DFT results

1. ErMg3 [Pm-3m]: PBEsol density 4.10 g/cm³, DOS at EF 0.88 per eV per atom
2. cubic Mg2PdHg [Fm-3m]: r2SCAN volume 17.7 Å³ per atom
3. trigonal KCu4Se4 [P-3m1]: r2SCAN heat of formation -0.41 eV atom⁻¹
4. tetragonal Sr2GaTaN4 [I-4]: PBE net magnetic moment μ 0.00 μ_B/atom
5. tetragonal Zn3Se2Br2 [P-4m2]: r²SCAN+rVV10 heat of formation -0.90 eV atom⁻¹
6. hexagonal ZrICl [P-6m2]: vdW-DF-cx net magnetic moment μ 0.00 μ_B/atom
7. cubic CaMgTl2 [Fm-3m]: r2SCAN heat of formation -0.33 eV atom⁻¹
8. trigonal YCuSe2 [P3m1]: an independent-particle absorption spectrum (r²SCAN+rVV10, shifted to HSE06's gap) independent-particle electronic dielectric constant 7.87, Δn(ω→0) in the IPA 0.007, long-wavelength refractive index (IPA) 2.80, spread of the absorption onset energy E_onset between polarisations 0.19 eV, calculated offset of the absorption edge above Eg 0.59 eV